DFT results

| Compound | Case | Theory | Remark | Thermochemical threshold at 0 K [eV] |
|---|---|---|---|---|
| IrO3⁺ + O + 2e⁻ channel in electron ionization of gaseous IrO4 | - | PBE0-D3(BJ)//ωB97X-D3(BJ) | not checked against measurements | 13.03 |
| Cl⁻ production by DEA to gas-phase TiCl3(OSiH3) with TiCl2(OSiH3) as the neutral fragment | - | B2GP-PLYP-D3(BJ)//ωB97X-D3(BJ) | not checked against measurements | 0.60 |
| gas-phase dissociative ionization e⁻ + EtNH2 → CH2NH2⁺ + CH3 + 2 e⁻ | parent molecule: ethylamine | CCSD(T)//ωB97X-D3(BJ) | - | 9.70 |
| gas-phase dissociative ionization e⁻ + Ru(PhEt)(chd) → Ru(PhEt) + chd⁺ + 2 e⁻ | PhEt: ethylbenzene, chd: 1,3-cyclohexadiene | B2GP-PLYP-D3(BJ)//ωB97X-D3(BJ) | not checked against measurements; the double hybrid and the other functionals disagree | 12.11 |
| the gas-phase ion-pair formation e⁻ + ZrCl3(OtBu) → ZrCl2(OtBu)⁺ + Cl⁻ + e⁻ | - | PBE0-D3(BJ)//ωB97X-D3(BJ) | not checked against measurements | 8.36 |
| the gas-phase dissociative electron attachment e⁻ + LaCl2(NMe2) → LaCl(NMe2)⁻ + Cl | - | r²SCAN-D4//ωB97X-D3(BJ) | not checked against measurements | 4.51 |
| gas-phase ion-pair formation e⁻ + Ir(C4H6) → Ir⁻ + 1,3-C4H6⁺ + e⁻ | ligand: butadiene | PBE0-D3(BJ)//ωB97X-D3(BJ) | not checked against measurements | 9.53 |
| the gas-phase ion-pair formation e⁻ + EtCp → C7H8⁺ (SMILES CCC1=CC=C[C]1) + H⁻ + e⁻ | parent molecule: ethylcyclopentadienyl radical | r²SCAN-D4//ωB97X-D3(BJ) | not checked against measurements; a ground state's spin is unsure | 11.89 |
| the gas-phase dissociative electron attachment e⁻ + Cu(acac)(OH2) → Cu(OH2)⁻ (as loosely held pieces) + acac | acac: acetylacetonato | PBE0-D3(BJ)//ωB97X-D3(BJ) | not checked against measurements | 2.37 |
| CaI⁺ + I + 2e⁻ channel in electron ionization of gaseous CaI2 | - | ωB97M-V//ωB97X-D3(BJ) | not checked against measurements | 9.58 |
| gas-phase ion-pair formation e⁻ + SiF3(hfac) → SiF2(hfac)⁺ + F⁻ + e⁻ | hfac: hexafluoroacetylacetonato | r²SCAN-D4//ωB97X-D3(BJ) | not checked against measurements | 9.08 |
| H⁻ + CHF2CHCF3⁺ (rearranged) ion-pair channel of gas-phase CF3CH2CHF2 under electron impact | parent molecule: 1,1,1,3,3-pentafluoropropane | PBE0-D3(BJ)//ωB97X-D3(BJ) | not checked against measurements | 12.78 |
| gas-phase dissociative electron attachment e⁻ + Ga(NMe2)3 → Ga(NMe2)2 + NMe2⁻ | - | B2GP-PLYP-D3(BJ)//ωB97X-D3(BJ) | not checked against measurements | 2.75 |
| gas-phase DEA reaction WF3(OH) + e⁻ → WF2(OH)⁻ + F | - | CCSD(T)//ωB97X-D3(BJ) | not checked against measurements | 4.33 |
| gas-phase dissociative electron attachment e⁻ + Ir(MeCp)(C2H4) → Ir(MeCp)⁻ + C2H4 | - | ωB97M-V//ωB97X-D3(BJ) | not checked against measurements | 1.89 |
| gas-phase dissociative ionization e⁻ + InMe2(OPh) → InMe(OPh)⁺ + CH3 + 2 e⁻ | - | B2GP-PLYP-D3(BJ)//ωB97X-D3(BJ) | not checked against measurements | 9.26 |